r2SCAN with a full core hole run on amorphous InGaZnO4 of low density (5.53 g/cm³), O atom (neighbours Ga at 1.84 Å (which has 5 O), In at 2.10 Å (5 O), In at 2.15 Å (6 O)), defect-free, quenched sample 2, 1 eV broadening, energy scale calibrated to ZnO's measured peak (remark: such values missed their lab check; a learned potential made the glass) finished: X-ray absorption peak energy Ep (O K edge, 5th of 5 peaks) = 547.0 eV
r2SCAN with a full core hole run on amorphous multicomponent oxide with In, Ga and Zn cations in a mole ratio of 5:1:6, O atom (neighbours In at 2.09 Å (which has 4 O), In at 2.15 Å (5 O), In at 2.21 Å (5 O), In at 2.44 Å (6 O); 1.77 Å from the defect) at an O vacancy (charge +2; the missing O was bonded to 4 In; nearest metals In at 1.7 Å, In at 2.1 Å, In at 2.3 Å, In at 2.5 Å and Zn at 3.2 Å), 1 eV broadening, energies calibrated against the measured ZnO peak (remark: such values missed their lab check; a learned potential made the glass; includes a lasting rearrangement of the glass) finished: X-ray absorption peak energy Ep (O K edge, 5th of 5 peaks) = 544.5 eV
r2SCAN with a full core hole run on indium zinc oxide (amorphous, 1 In per 3 Zn), O atom (neighbours Zn at 1.85 Å (which has 4 O), Zn at 1.86 Å (4 O), In at 2.02 Å (6 O); 3.45 Å from the defect) at an O vacancy (charge +2; the missing O was bonded to 4 Zn; nearest metals Zn at 2.4 Å, Zn at 2.5 Å, Zn at 2.6 Å, Zn at 2.6 Å and Zn at 3.3 Å), 1 eV broadening, energies calibrated against the measured ZnO peak (remark: such values missed their lab check; a learned potential made the glass; includes a lasting rearrangement of the glass) finished: X-ray absorption peak energy Ep (O K edge, 5th of 5 peaks) = 541.9 eV
r2SCAN with half a core hole run on amorphous multicomponent oxide with In, Ga and Zn cations in a mole ratio of 1:1:4, O atom (neighbours Ga at 1.88 Å (which has 5 O), Zn at 1.93 Å (4 O), In at 2.06 Å (5 O)), quenched sample no. 1, free of defects, convolved with a 1 eV broadening function, energies calibrated on the observed peak of ZnO (remark: such values missed their lab check; a learned potential made the glass) finished: X-ray absorption peak energy Ep (O K edge, 5th of 5 peaks) = 546.9 eV
LAK with a full core hole on r2SCAN geometries run on amorphous multicomponent oxide with In, Ga and Zn cations in a mole ratio of 4:2:3, O atom (neighbours Ga at 1.88 Å (which has 4 O), In at 2.05 Å (5 O), In at 2.06 Å (5 O); 2.43 Å from the defect) at an O vacancy (charge 0; the missing O was bonded to 3 In and 1 Zn; nearest metals Zn at 1.8 Å, In at 2.1 Å, In at 2.6 Å, In at 2.7 Å and Ga at 3.1 Å), 1 eV broadening, energies calibrated against the measured ZnO peak (remark: such values missed their lab check; a learned potential made the glass) finished: X-ray absorption peak energy Ep (O K edge, 5th of 5 peaks) = 543.0 eV
LAK with a full core hole on r2SCAN geometries run on amorphous multicomponent oxide with In, Ga and Zn cations in a mole ratio of 2:1:1, O atom (neighbours Zn at 2.00 Å (which has 3 O), In at 2.06 Å (5 O), In at 2.11 Å (5 O); 2.92 Å from the defect) at an O vacancy (charge 0; the missing O was bonded to 3 In and 1 Zn; nearest metals Zn at 1.8 Å, In at 1.9 Å, In at 2.1 Å, In at 2.2 Å and In at 3.6 Å), 1 eV broadening, energies calibrated against the measured ZnO peak (remark: such values missed their lab check; a learned potential made the glass; includes a lasting rearrangement of the glass) finished: X-ray absorption peak energy Ep (O K edge, 5th of 5 peaks) = 545.2 eV
LAK with a full core hole on r2SCAN geometries run on amorphous multicomponent oxide with In, Ga and Zn cations in a mole ratio of 2:2:1, O atom (neighbours Zn at 1.89 Å (which has 4 O), In at 2.05 Å (5 O), In at 2.07 Å (6 O)), quenched sample no. 2, free of defects, convolved with a 1 eV broadening function, energies calibrated on the observed peak of ZnO (remark: such values missed their lab check; a learned potential made the glass) finished: X-ray absorption peak energy Ep (O K edge, 5th of 5 peaks) = 542.4 eV